First-principles data

When an O atom (bonded to 1 Ga and 2 Zn; 1.80 Å from the defect) at interstitial H (charge +1; as a hydroxyl; nearest metals Ga at 2.5 Å, Zn at 2.6 Å, Zn at 2.7 Å, In at 2.7 Å and Zn at 3.1 Å) in InGaZnO$_4$ with an amorphous structure is calculated with r2SCAN meta-GGA (remark: such values missed their lab check; a learned potential made the glass), the C_Q(¹⁷O) is -2.44 MHz and the asymmetry parameter of the nuclear quadrupole interaction is 0.37.

We ran LAK on r2SCAN geometries on an O atom (bonded to 4 In; 3.45 Å from the defect) at an O vacancy holding one H (charge -1; as H on metal; the missing O was bonded to 3 In; nearest metals In at 1.5 Å, In at 2.1 Å, In at 2.4 Å, Zn at 2.4 Å and In at 3.6 Å) in amorphous In-Zn oxide (In:Zn = 2:1) (remark: such values missed their lab check; a learned potential made the glass; it may ionize in a larger cell; metals trap two of the electrons, and in HSE06 such forms are almost never as stable as charge +1; includes a lasting rearrangement of the glass) and found that its C_Q(¹⁷O) is -1.59 MHz.

When an O atom (bonded to 4 In; 3.21 Å from the defect) at interstitial H (charge -1; as H on metal; nearest metals Ga at 1.7 Å, Ga at 2.2 Å, In at 2.3 Å, In at 2.9 Å and Ga at 3.1 Å) in indium gallium oxide (amorphous, 1 In per 1 Ga) is calculated with LAK on r2SCAN geometries (remark: such values missed their lab check; a learned potential made the glass; usually not the lowest form at this charge; includes a lasting rearrangement of the glass), the C_Q(¹⁷O) is 1.30 MHz.